First-principles data

Li/Sc co-substituted wurtzite ZnO with cation-site fractions of 8.33% Li and 8.33% Sc, zero stress, one Zn<sub>40</sub>Li<sub>4</sub>Sc<sub>4</sub>O<sub>48</sub> special quasirandom structure (SQS), single-domain by r2SCAN (remark: the same calculation in r2SCAN+rVV10 missed its lab check) -> 33 component of the piezoelectric strain tensor d 17.8 pm/V, 31 component of the piezoelectric strain tensor d -7.8 pm/V, 15 component of the piezoelectric strain tensor d -11.4 pm/V, effective thin-film piezoelectric constant d33,f, clamped in plane, along c 8.19 pm/V
gaseous TiEtCl⁻, quartet, rearranged, anion of: chloro(ethyl)titanium by ωB97X-D3(BJ) (remark: a ground state's spin is unsure) -> ZPE 1.709 eV
Al (Fm-3m), Pt on Al's site at the intrinsic stacking fault on (111) by r2SCAN (VASP) -> relaxation volume at a bulk-like site far from the fault plane -4.5 Å³
gaseous Si(CF3)F2, name: difluoro(trifluoromethyl)silicon by ωB97M-V without VV10//ωB97X-D3(BJ) (remark: not checked against measurements) -> isotropic static electronic polarizability 6.39 Å³